Calculated properties

crystal & symmetry & functional & remark & energy relative to the Cmcm ordering [meV/atom] \\
\hline
AgNCO & Pm, no. 6 & DFT (r2SCAN) & doubtful: it includes the strain energy of another functional's geometry & 54.29 \\
TaNbRu3 & Cmmm & BEEF-vdW & doubtful: it includes the strain energy of another functional's geometry & 0.302 \\